Calculated properties

orthorhombic Cu₃Ba₂YO₇ (Pmmm), +1% biaxial strain in the (001) plane, other dimensions held | r2SCAN | density of states within about 0.4 eV of the Fermi level: 0.264 states/eV per atom | energy relative to the unstrained cell: 3.023 meV/atom | mean in-plane stress, positive in tension: 3.595 GPa
rhombohedral Ta₆ZrC₇ (R-3m), at 16 GPa | LDA | density of states within about 0.4 eV of the Fermi level: 0.286 states/eV per atom
TiWNb5Ru7 (Amm2) | PBE | density of states within about 0.4 eV of the Fermi level: 0.934 states/eV per atom
orthorhombic W₃O₈ (Cmmm), -0.75% biaxial strain in the (001) plane | PBE | density of states within about 0.4 eV of the Fermi level: 0.315 states/eV per atom | energy relative to the unstrained cell: 3.091 meV/atom | mean in-plane stress, positive in tension: -5.469 GPa
hexagonal Co₂Mo (P6₃/mmc), on the lattice of TaCo2 | WC | density of states within about 0.4 eV of the Fermi level: 1.573 states/eV per atom | spin polarisation near the Fermi level: -9.24 % | largest spin moment on one atom: 1.119 μB
hexagonal PtSc₅Sb₃ (P6₃/mcm) | PBEsol | density of states within about 0.4 eV of the Fermi level: 0.924 states/eV per atom
orthorhombic CoTe (cobalt(II) telluride) (Cmcm) | PBEsol | density of states within about 0.4 eV of the Fermi level: 0.843 states/eV per atom
tetragonal NiCo₃Si₈ (I4/mmm) | LDA (VWN) | density of states within about 0.4 eV of the Fermi level: 0.263 states/eV per atom
trigonal NbHf₅C₂N₄ (P-3m1) | PBEsol | density of states within about 0.4 eV of the Fermi level: 0.289 states/eV per atom
tetragonal NiSrBaAsO₆ (P4/nmm) | PBE+U (remark: doubtful) | density of states within about 0.4 eV of the Fermi level: 0.232 states/eV per atom
monoclinic NbHf₅N₆ (C2/m), -1.5% biaxial strain in the (001) plane | PBE | density of states within about 0.4 eV of the Fermi level: 0.301 states/eV per atom | energy relative to the unstrained cell: 8.379 meV/atom | mean in-plane stress, positive in tension: -7.779 GPa
trigonal Sn₂S₂SeTe (P3m1), P3m1 order with 10% unlike pairs | PBEsol+D3 | density of states within about 0.4 eV of the Fermi level: 0.254 states/eV per atom
Hf3NbO8 (P-4m2) | PW91 (remark: doubtful: the average over energy may be far from the value at the Fermi level itself, and can even change the other way) | density of states within about 0.4 eV of the Fermi level: 0.259 states/eV per atom
orthorhombic AlB₅P₆ (Amm2) | PBE+D3(BJ) | density of states within about 0.4 eV of the Fermi level: 0.063 states/eV per atom
cubic Co₇Hf₄Ge₆ (Im-3m), +2.4% biaxial strain in the (110) plane | r2SCAN (remark: doubtful: the average over energy may be far from the value at the Fermi level itself, and can even change the other way) | density of states within about 0.4 eV of the Fermi level: 0.418 states/eV per atom
orthorhombic NiCuSeTe (Pmm2), on the lattice of CuFeSeTe | PBE | density of states within about 0.4 eV of the Fermi level: 0.991 states/eV per atom